DFT results

ScCu4Ga [F-43m] | PET-OMAD-S (machine-learned potential) (remark: without LO-TO splitting) | top zone-centre optical mode 339 cm^-1
cubic Ir7Ti [Fm-3m] | HISS+SOC | density of states within about 0.2 eV of the Fermi energy 0.609 states/eV per atom
L10 AuCu [P4/mmm], -1% uniaxial deformation along [100] | HSE06 | lowest ω_opt(Γ) (< 0 if imaginary) 126.7 cm^-1
monoclinic Al3As2BN2 [Cm] | LDA | V/N 14 A^3/atom